DFT results

ferroelectric orthorhombic HfO2, Mg_Hf–N_O complex, charge +2, spin 1/2, on the O site with 3 Hf at a mean 2.10 Å, about C1 symmetry, nucleus: Hf with 6 O at 2.05 to 2.22 Å and 1 N at 2.31 Å, 2.31 Å from the atom with the most spin; HSE (remark: the electron may be partly the host's own; the isotropic part lacks core polarization); Hf-177 isotropic HFCC -7.38 MHz; ¹⁷⁷Hf anisotropic hyperfine parameter b (A∥ = a + 2b) 1.10 MHz